When tetragonal ScPt<sub>2</sub>Ga<sub>7</sub> [I4/mmm] (-2.4% biaxial strain parallel to (110)) is calculated with r²SCAN, the calculated band gap is 0.0 eV. We ran PBEsol on Ga7AlAs2Sb6 [Pm] (+2.4% biaxial strain in the (001) plane, other dimensions held) and found that its calculated band gap is 0.0 eV. When orthorhombic BaLa<sub>2</sub>O<sub>4</sub> [Cmcm] (uniaxial [100] strain of +1.5%) is calculated with vdW-DF2, the calculated band gap is 2.8 eV. When monoclinic LaYTa<sub>2</sub>O<sub>8</sub> [P2] (strained +2.4% in shear between [010] and [001]) is calculated with mBEEF, the calculated band gap is 4.4 eV. When hexagonal cesium nickel tribromide [P6<sub>3</sub>/mmc] is calculated with HSE06, the calculated band gap is 3.4 eV. When trigonal Ga<sub>2</sub>NSb [P3m1] (external pressure of 10 GPa) is calculated with LDA, the calculated band gap is 0.0 eV. When orthorhombic Pt<sub>3</sub>Ti<sub>2</sub>CuAl<sub>6</sub> [Cmmm] is calculated with r²SCAN, the calculated band gap is 0.0 eV. We ran HSE06 on rhombohedral K<sub>2</sub>Li<sub>2</sub>SrP<sub>2</sub> [R-3m] and found that its calculated band gap is 0.0 eV. When Zr2Pt3 [I4/mmm] is calculated with SCAN+rVV10, the calculated band gap is 0.0 eV. We ran PBE0 on monoclinic LiAuH<sub>2</sub>S<sub>2</sub> [Pm] and found that its calculated band gap is 2.3 eV. When monoclinic Fe<sub>2</sub>S<sub>3</sub>N [C2/m] (0% unlike-species pairs, C2/m ordering) is calculated with PBEsol+DMFT, the calculated band gap is 0.0 eV. In experiments on unstrained Zr2Si (tetragonal, I4/mcm), the band gap is 0 eV (metallic, no gap). When orthorhombic dizirconium silicide [Pnma] (+2.4% biaxial strain parallel to (001)) is calculated with LDA, the calculated band gap is 0.0 eV. When tetragonal Nb<sub>3</sub>Al<sub>2</sub> [P4/mbm] (external pressure of 10 GPa) is calculated with LDA, the calculated band gap is 0.0 eV. In the lab, Al2Se3 (defect wurtzite, P63mc) at ambient pressure shows a band gap of 3.1 eV (300 K). When orthorhombic aluminium selenide [Pna2<sub>1</sub>] (external pressure of 6 GPa) is calculated with GW (G0W0@r2SCAN), the calculated band gap is 1.8 eV. When orthorhombic BeMg<sub>3</sub>SeTe<sub>3</sub> [Amm2] is calculated with HSE06, the calculated band gap is 2.9 eV. We ran sX-LDA on orthorhombic Ca<sub>2</sub>CO<sub>4</sub> [Pnma] (fixed Ca<sub>2</sub>SiO<sub>4</sub> cell) and found that its calculated band gap is 4.5 eV. In the lab, unstrained Cu3N (anti-ReO3, Pm-3m) shows an optical gap of 1.92 eV (UV-vis absorption). We ran TASK on Cu3N [Pm-3m] (+0.8% biaxial strain in the (110) plane) and found that its calculated band gap is 0.2 eV. We ran HSE03 on trigonal V<sub>2</sub>MoO<sub>6</sub> [P-31m] and found that its calculated band gap is 0.0 eV. We ran PBEsol on monoclinic cobalt phosphoselenide [P2<sub>1</sub>/c] (+1.2% biaxial strain parallel to (100)) and found that its calculated band gap is 0.0 eV. When LaTaO4 [Pbca] (+2.4% biaxial strain in the (001) plane, other dimensions held) is calculated with r2SCAN+SOC, the calculated band gap is 3.5 eV. We ran HISS on In7Pb5 [Pmm2] (+2.25% biaxial strain in the (001) plane, other dimensions held) and found that its calculated band gap is 0.0 eV. As measured, unstrained MoTe2 (P63/mmc) has a band gap of 1.0 eV (single crystal, resistivity versus temperature). When hexagonal molybdenum ditelluride (+0.75% biaxial strain parallel to (11-20)) is calculated with HISS, the calculated band gap is 1.3 eV. When orthorhombic Pb<sub>4</sub>Se<sub>3</sub>Te [Pmmm] is calculated with HSE06, the calculated band gap is 0.5 eV. When Cu3Nb2S8 [P-3m1] (on the lattice of Pd3Nb2S8) is calculated with HSE06+D3(BJ), the calculated band gap is 1.0 eV.